r2SCAN+SOC run on PdPt3Ge2 (space group Pmc21, No. 26), neutral vacancy on the platinum sublattice (site 1 of 3), periodic cell with 24 atoms finished: N(E) within ~0.4 eV of E_F = 0.225 states/eV per atom
DFT (PBEsol) run on LaYAu8Ag4 (space group P4/mmm) finished: N(E) within ~0.4 eV of E_F = 0.475 states/eV per atom, LaAu4Ag2–YAu4Ag2 mixing energy (I4/mmm endmembers as reference) = 0.629 meV atom⁻¹
r2SCAN meta-GGA run on Cd2SSe (space group I41/amd, No. 141), neutral vacancy on the cadmium sublattice, periodic cell with 32 atoms finished: average nearest-neighbor outward relaxation at the defect site = 0.101 Å, maximum host-atom displacement = 0.172 Å
r2SCAN meta-GGA run on RuPt4Pd3 (space group I4/mmm, No. 139), neutral carbon at an interstitial site, periodic cell with 32 atoms finished: N(E) within ~0.4 eV of E_F = 1.295 states/eV per atom
r2SCAN meta-GGA run on MgCoAs (space group Pnma), (110) surface, 10.1 Å film (remark: doubtful) finished: magnetic moment per atom = 0.16 μB per atom
r2SCAN meta-GGA run on wurtzite InAs (space group P63mc), Se substituting for In, 1 in 18 (remark: doubtful: the moment doesn't fit the electron count, so bands are partly filled on this k-mesh) finished: net magnetic moment of the simulation cell (spin only) = 0.750 μB, maximum local spin moment = 0.206 μB
r2SCAN meta-GGA run on Pd19PtAl8 (space group C2, No. 5) finished: lattice parameter a = 8.233 Å, cell parameter along the b axis = 12.19 Å, c lattice constant = 8.287 Å
DFT (PBEsol) run on MoNi2 (space group P6/mmm), (10-11) surface, 10.2 Å film finished: calculated band gap = 0.00 eV